First-principles data

According to DFT-HSE06, niobium(II) sulfide (P-6m2) has a density of states within about 0.4 eV of the Fermi level of 0.515 states/eV per atom.